First-principles data

Task: estimate the MACE-MPA-0 (machine-learned potential) result for Cs₂InCrI₃Cl₃ (space group Fmm2, No. 42) (remark: doubtful: the cell and its end members may not have kept one structure).
Answer: mixing energy relative to Cs₂InCrCl₆ and Cs₂InCrI₆ in the Fm3̄m structure 16.80 meV per atom

Task: estimate the vdW-DF3-opt2 result for sodium incorporated on the hafnium sublattice (12-fold site) in Hf₅Te₄ (hafnium telluride) (space group I4/m, No. 87) (substitution level 1/15).
Answer: electronic density of states near the Fermi level (within about 0.4 eV) 0.575 states/eV per atom